Calculated properties

V_O–N complex near the a-Al2O3/bixbyite In2O3(001) interface, in the amorphous Al2O3, 0.1 Å away from interface 1 by hybrid DFT (HSE06) (remark: one site in one model; a lower electronic state wasn't relaxed; includes a wider rearrangement of the stack; this method missed its lab check) -> +3/+2 transition level above the VBM of bixbyite In2O3 1.58 eV